Calculated properties

compound & space group & case & functional & remark & result \\
\hline
2H-MoTe$_{2}$ & P6$_{3}$/mmc & Cl-for-Te substitution & DD-RSH-CAM & this method missed its lab check on levels & zero phonon line (hole capture at charge 0) 0.77 eV; relaxation energy (hole capture at charge 0) 0.26 eV; mean phonon energy (hole capture at charge 0) 18 meV; lower bound on the Huang Rhys factor (hole capture at charge 0) 14.2; classical barrier to nonradiative capture (hole capture at charge 0) 0.26 eV; emission peak if radiative (hole capture at charge 0) 0.51 eV \\
cubic BAs & F-43m & C on B's site & r²SCAN with HSE06 band edges & this method missed its lab check on levels & zero phonon line (hole capture at charge 0) 1.47 eV; relaxation energy (hole capture at charge 0) 0.07 eV; emission width at 300 K (hole capture at charge 0) 0.14 eV \\
HfSiO4 & I41/amd & interstitial Ru & r²SCAN with HSE06 band edges & a lower state may be missing; a charge may not be stable & zero phonon line (hole capture at charge +1) 3.91 eV; relaxation energy (hole capture at charge +1) 1.80 eV; mean phonon energy (hole capture at charge +1) 56 meV; lower bound on the Huang Rhys factor (hole capture at charge +1) 31.9; classical barrier to nonradiative capture (hole capture at charge +1) 0.62 eV; emission width at 300 K (hole capture at charge +1) 0.84 eV \\
diamond cubic Si & Fd$\bar{3}$m & Cu at a substitutional site & HSE06 & this method missed its lab check on levels & zero phonon line (electron capture at charge 0) 0.63 eV; relaxation energy (electron capture at charge 0) 0.20 eV; mean phonon energy (electron capture at charge 0) 37 meV; lower bound on the Huang Rhys factor (electron capture at charge 0) 5.4; classical barrier to nonradiative capture (electron capture at charge 0) 0.24 eV; emission peak if radiative (electron capture at charge 0) 0.43 eV \\
FeSi-type RuSi & P213 & F on Si's site & DD-RSH-CAM & an unsure finite-size correction; a charge may not be stable; this method missed its lab check on levels & zero phonon line (electron capture at charge 0) 0.29 eV; relaxation energy (electron capture at charge 0) 0.17 eV; mean phonon energy (electron capture at charge 0) 28 meV; lower bound on the Huang Rhys factor (electron capture at charge 0) 6.1; classical barrier to nonradiative capture (electron capture at charge 0) 0.02 eV \\
2H-MoSe2 & P63/mmc & interstitial Ru & r²SCAN+rVV10 with HSE06 band edges & a lower state may be missing & zero phonon line (hole capture at charge -1) 0.82 eV; relaxation energy (hole capture at charge -1) 0.09 eV; mean phonon energy (hole capture at charge -1) 28 meV; lower bound on the Huang Rhys factor (hole capture at charge -1) 3.4; classical barrier to nonradiative capture (hole capture at charge -1) 1.43 eV; emission width at 300 K (hole capture at charge -1) 0.17 eV \\
cubic Y$_{2}$O$_{3}$ & Ia$\bar{3}$ & N-for-O substitution & r²SCAN with HSE06 band edges & this method missed its lab check on levels & zero phonon line (electron capture at charge 0) 3.20 eV; relaxation energy (electron capture at charge 0) 0.94 eV; mean phonon energy (electron capture at charge 0) 53 meV; lower bound on the Huang Rhys factor (electron capture at charge 0) 17.9; classical barrier to nonradiative capture (electron capture at charge 0) 1.35 eV; emission width at 300 K (electron capture at charge 0) 0.60 eV \\
tungstenite (WS$_{2}$) & P6$_{3}$/mmc & Ge-for-S substitution & r²SCAN+rVV10 with HSE06 band edges & - & zero phonon line (hole capture at charge -2) 1.04 eV; relaxation energy (hole capture at charge -2) 0.11 eV; mean phonon energy (hole capture at charge -2) 23 meV; lower bound on the Huang Rhys factor (hole capture at charge -2) 5.0; classical barrier to nonradiative capture (hole capture at charge -2) 1.91 eV; emission width at 300 K (hole capture at charge -2) 0.19 eV \\
MgAl$_{2}$O$_{4}$ spinel & - & As-for-O substitution & HSE06 & not checked against measurements & zero phonon line (hole capture at charge -1) 4.24 eV; relaxation energy (hole capture at charge -1) 1.17 eV; mean phonon energy (hole capture at charge -1) 75 meV; lower bound on the Huang Rhys factor (hole capture at charge -1) 15.6; classical barrier to nonradiative capture (hole capture at charge -1) 2.00 eV; emission peak if radiative (hole capture at charge -1) 3.06 eV \\
B-Ta$_{2}$O$_{5}$ & C2/c & Se-for-O substitution, on the 8f site with 2 Ta neighbours at a mean 1.92 Å & r²SCAN with HSE06 band edges & - & zero phonon line (hole capture at charge 0) 2.64 eV; relaxation energy (hole capture at charge 0) 0.98 eV; mean phonon energy (hole capture at charge 0) 51 meV; lower bound on the Huang Rhys factor (hole capture at charge 0) 19.4; classical barrier to nonradiative capture (hole capture at charge 0) 0.69 eV; emission width at 300 K (hole capture at charge 0) 0.61 eV \\
cassiterite (SnO$_{2}$) & - & Mn-for-Sn substitution & HSE06 & this method missed its lab check on levels & zero phonon line (hole capture at charge -1) 2.34 eV; relaxation energy (hole capture at charge -1) 1.04 eV; mean phonon energy (hole capture at charge -1) 68 meV; lower bound on the Huang Rhys factor (hole capture at charge -1) 15.3; classical barrier to nonradiative capture (hole capture at charge -1) 0.41 eV; emission peak if radiative (hole capture at charge -1) 1.30 eV \\
HfZrO$_{4}$ & P2$_{1}$ & Na-for-Hf substitution, an ordered alloy & r²SCAN with HSE06 band edges & - & zero phonon line (electron capture at charge -1) 4.19 eV; relaxation energy (electron capture at charge -1) 3.79 eV; mean phonon energy (electron capture at charge -1) 49 meV; lower bound on the Huang Rhys factor (electron capture at charge -1) 77.4; classical barrier to nonradiative capture (electron capture at charge -1) 0.01 eV \\
alpha-As2Te3 & C2/m & Si on As's site, on the 4i site with 6 Te neighbours at a mean 2.87 Å & HSE06 & a charge may not be stable; this method missed its lab check on levels & zero phonon line (hole capture at charge -1) 0.48 eV; relaxation energy (hole capture at charge -1) 0.12 eV; mean phonon energy (hole capture at charge -1) 16 meV; lower bound on the Huang Rhys factor (hole capture at charge -1) 7.2; classical barrier to nonradiative capture (hole capture at charge -1) 0.28 eV; emission peak if radiative (hole capture at charge -1) 0.36 eV \\
cuprite (Cu$_{2}$O) & - & As-for-Cu substitution & r²SCAN with HSE06 band edges & a charge may not be stable & zero phonon line (hole capture at charge -1) 1.04 eV; relaxation energy (hole capture at charge -1) 0.06 eV; emission width at 300 K (hole capture at charge -1) 0.13 eV \\
zinc blende CdS & F$\bar{4}$3m & As in an interstitial position & r²SCAN with HSE06 band edges & a lower state may be missing; a charge may not be stable & zero phonon line (electron capture at charge +2) 1.34 eV; relaxation energy (electron capture at charge +2) 0.45 eV; mean phonon energy (electron capture at charge +2) 30 meV; lower bound on the Huang Rhys factor (electron capture at charge +2) 15.0; classical barrier to nonradiative capture (electron capture at charge +2) 0.44 eV; emission width at 300 K (electron capture at charge +2) 0.38 eV \\
GeSi3 & P-4m2 & interstitial Mo, an ordered alloy & HSE06 & a lower state may be missing; this method missed its lab check on levels & zero phonon line (electron capture at charge +1) 0.62 eV; relaxation energy (electron capture at charge +1) 0.06 eV; emission peak if radiative (electron capture at charge +1) 0.56 eV; emission width at 300 K (electron capture at charge +1) 0.13 eV \\
bixbyite In2O3 & Ia-3 & vanadium (V, which isn't a vacancy) on In's site, on the 24d site with 6 O neighbours at a mean 2.19 Å & DD-RSH-CAM & this method missed its lab check on levels & zero phonon line (hole capture at charge +1) 1.71 eV; relaxation energy (hole capture at charge +1) 1.26 eV; mean phonon energy (hole capture at charge +1) 67 meV; lower bound on the Huang Rhys factor (hole capture at charge +1) 18.9; classical barrier to nonradiative capture (hole capture at charge +1) 0.04 eV \\
β-Si$_{3}$N$_{4}$ & - & C-for-N substitution, on the 2c site with 3 Si neighbours at a mean 1.73 Å & DD-RSH-CAM & this method missed its lab check on levels & zero phonon line (electron capture at charge 0) 3.65 eV; relaxation energy (electron capture at charge 0) 0.98 eV; mean phonon energy (electron capture at charge 0) 95 meV; lower bound on the Huang Rhys factor (electron capture at charge 0) 10.3; classical barrier to nonradiative capture (electron capture at charge 0) 1.83 eV; emission peak if radiative (electron capture at charge 0) 2.67 eV \\
cubic Dy$_{2}$O$_{3}$ & - & In-for-Dy substitution, on the 8a site with 6 O neighbours at a mean 2.28 Å & r²SCAN with HSE06 band edges & - & zero phonon line (hole capture at charge -2) 4.42 eV; relaxation energy (hole capture at charge -2) 1.33 eV; mean phonon energy (hole capture at charge -2) 42 meV; lower bound on the Huang Rhys factor (hole capture at charge -2) 31.8; classical barrier to nonradiative capture (hole capture at charge -2) 1.79 eV; emission width at 300 K (hole capture at charge -2) 0.68 eV \\
tetragonal BaTiO3 & P4mm & La on Ti's site & DD-RSH-CAM & the perfect host is probably unstable at 0 K; this method missed its lab check on levels & zero phonon line (electron capture at charge 0) 3.33 eV; relaxation energy (electron capture at charge 0) 1.33 eV; mean phonon energy (electron capture at charge 0) 56 meV; lower bound on the Huang Rhys factor (electron capture at charge 0) 23.7; classical barrier to nonradiative capture (electron capture at charge 0) 0.75 eV; emission peak if radiative (electron capture at charge 0) 1.99 eV \\
B1 MgO & - & Ti-for-Mg substitution & DD-RSH-CAM & this method missed its lab check on levels & zero phonon line (electron capture at charge +2) 4.49 eV; relaxation energy (electron capture at charge +2) 1.47 eV; mean phonon energy (electron capture at charge +2) 84 meV; lower bound on the Huang Rhys factor (electron capture at charge +2) 17.5; classical barrier to nonradiative capture (electron capture at charge +2) 1.55 eV; emission peak if radiative (electron capture at charge +2) 3.02 eV \\
ZrO$_{2}$ & Pca2$_{1}$ & Ag-for-Zr substitution & r²SCAN with HSE06 band edges & - & zero phonon line (hole capture at charge -3) 2.91 eV; relaxation energy (hole capture at charge -3) 0.91 eV; mean phonon energy (hole capture at charge -3) 59 meV; lower bound on the Huang Rhys factor (hole capture at charge -3) 15.4; classical barrier to nonradiative capture (hole capture at charge -3) 1.09 eV; emission width at 300 K (hole capture at charge -3) 0.60 eV \\
3R-MoS$_{2}$ & - & Al in an interstitial position & r²SCAN+rVV10 with HSE06 band edges & a lower state may be missing & zero phonon line (electron capture at charge +2) 0.91 eV; relaxation energy (electron capture at charge +2) 0.03 eV; emission width at 300 K (electron capture at charge +2) 0.10 eV \\
tetragonal HfO$_{2}$ & - & W in an interstitial position & r²SCAN with HSE06 band edges & a lower state may be missing & zero phonon line (hole capture at charge +3) 3.21 eV; relaxation energy (hole capture at charge +3) 1.50 eV; mean phonon energy (hole capture at charge +3) 50 meV; lower bound on the Huang Rhys factor (hole capture at charge +3) 29.8; classical barrier to nonradiative capture (hole capture at charge +3) 0.49 eV; emission width at 300 K (hole capture at charge +3) 0.75 eV \\